Calculated properties

crystal	space group	theory	result
monoclinic K₆GaBi₃	P2₁/m, No. 11	r2SCAN+rVV10	minimum gallium–bismuth bond distance d_min 2.66 Å; shortest K–K distance 3.50 Å; minimum potassium–bismuth bond distance d_min 3.52 Å; minimum potassium–gallium bond distance d_min 3.61 Å
monoclinic arsenious sulfide	C2/m, No. 12	r2SCAN+rVV10	hole mass along the b-axis 0.35 mₑ; effective hole mass along a direction tilted 10° from the normal to the a–b plane 1.2 mₑ; hole effective mass m_h* at 10° from [100] 1.7 mₑ
CaNbO3	P-1	r2SCAN meta-GGA	absolute value of eQV_zz/h at the niobium nucleus 25.8 MHz; highest ν_NQR(Nb) 4.20 MHz
monoclinic Ca₂Ag₃AsO₆	C2/m, No. 12	r2SCAN meta-GGA	bulk elastic modulus 106 GPa